{"formula": "sulfur adatom on iridium (100)", "xc": "transition-state theory on RPBE with r2SCAN+rVV10's prefactor", "remark": "the same calculation in r2SCAN+rVV10 missed its lab check on barriers", "rate per path of hopping in the easiest direction (25 °C) [s⁻¹]": 0.082, "rate per path of hopping in the easiest direction (100 °C) [s⁻¹]": 45, "rate per path of hopping in the easiest direction (250 °C) [s⁻¹]": 61000, "rate per path of hopping in the easiest direction (400 °C) [s⁻¹]": 3.3e+06}